Simulation summary

Q: What does DD-PBE0 on HSE06 geometries give for carbon at the oxygen position (C_O) in monoclinic ZrO2 (space group P2_1/c, No. 14) (charge +1, spin 1/2, on the O site with 3 Zr at a mean 2.09 Å, about C1 symmetry, nucleus: Zr with 6 O at 2.08 to 2.26 Å and 1 C at 2.29 Å, 2.29 Å from the atom with the most spin) (remark: this charge is never the stable one; the isotropic part is numerically unsure by about 3 MHz; the isotropic part lacks core polarization)?
A: The ⁹¹Zr Fermi contact term A_iso is -8.06 MHz.